crystal & case & theory & remark & result \\
\hline
monoclinic HfO$_{2}$($\bar{1}$11) hydroxylated to 2.3 OH/nm² at terminal sites and 2.3 OH/nm² at bridging sites & reaction Ru(dmbd)(CO)3 → Ru(dmbd)(CO)2* + CO (Ru(dmbd)(CO)3 = tricarbonyl(2,3-dimethylbutadiene)ruthenium), 1.31 nm² surface unit cell, gas-phase pressure of 10 Pa & transition-state theory on rev-vdW-DF2//r2SCAN+rVV10 & not checked against measurements; with estimated vibrations & Arrhenius-form activation energy for release of the gaseous product from the surface at 250 °C 0.53 eV; 250 °C desorption rate constant of the gaseous product, as log10(k/s⁻¹) 8.5 \\
W(110) (clean surface) & reaction TaCl5 → TaCl4* + Cl* at a full inhibitor layer of butanethiol (bound by BuSH → C4H9S* + ½ H2; 6.1 per nm²), 1.48 nm² surface unit cell, gas-phase pressure of 10 Pa & transition-state theory on rev-vdW-DF2//r2SCAN+rVV10 & not checked against measurements; a higher saddle may lie on the way; an unconfirmed saddle; the inhibitors move aside, over an unknown barrier; the product can fall back, so it assumes a further step that takes 1 s; with estimated vibrations & log10 of the net turnover frequency in s⁻¹ at 250 °C, neglecting competing reactions -33.3; log10 of the net turnover frequency in s⁻¹ at 400 °C, neglecting competing reactions -29.1; log10 of the net turnover frequency in s⁻¹ at 550 °C, neglecting competing reactions -26.3 \\